First-principles data

NbSi<sub>2</sub> [P6<sub>2</sub>22], freestanding NW (wire axis ∥ [0001], D = 0.87 nm), 27-atom Nb<sub>9</sub>Si<sub>18</sub> repeat unit by r2SCAN (remark: partly reconstructed from the ideal cut; magnetic here, unlike the bulk, perhaps spuriously) → average bond length change upon relaxation from the ideal cut -0.8 %, maximum wire width measured from nucleus to nucleus 7.9 angstrom
PdSi [Pnma], free-standing 0.93 nm diameter [001] nanowire, 28 atoms per repeat, as Pd14Si14 by r2SCAN (remark: partly reconstructed from the ideal cut) → average bond length change upon relaxation from the ideal cut -1.0 %, maximum wire width measured from nucleus to nucleus 8.2 angstrom
OsSi [Pm-3m], freestanding NW (wire axis ∥ [111], D = 0.44 nm), 6-atom Os<sub>3</sub>Si<sub>3</sub> repeat unit by r2SCAN (remark: magnetic here, unlike the bulk, perhaps spuriously) → average bond length change upon relaxation from the ideal cut -3.1 %, maximum wire width measured from nucleus to nucleus 2.5 angstrom
Al<sub>3</sub>Ir [P6<sub>3</sub>/mmc], freestanding NW (wire axis ∥ [0001], D = 0.63 nm), 16-atom Al<sub>12</sub>Ir<sub>4</sub> repeat unit by r2SCAN (remark: partly reconstructed from the ideal cut) → average bond length change upon relaxation from the ideal cut 3.1 %, maximum wire width measured from nucleus to nucleus 5.1 angstrom
Pt<sub>2</sub>Al<sub>3</sub> [P-3m1], freestanding NW (wire axis ∥ [2-1-10], D = 0.58 nm), 7-atom Al<sub>4</sub>Pt<sub>3</sub> repeat unit by r2SCAN (remark: magnetic here, unlike the bulk, perhaps spuriously) → average bond length change upon relaxation from the ideal cut -2.5 %, maximum wire width measured from nucleus to nucleus 4.5 angstrom
Ni2Al3 [P-3m1], free-standing 0.59 nm diameter [0001] nanowire, 10 atoms per repeat, as Al6Ni4 by r2SCAN → average bond length change upon relaxation from the ideal cut -1.6 %, maximum wire width measured from nucleus to nucleus 4.5 angstrom